First-principles data

RPA@r²SCAN run on BaSrTi2O6 in R3m finished: enthalpy of mixing ΔH_mix from the R3m end members BaTiO3 and SrTiO3 = 1.258 meV atom⁻¹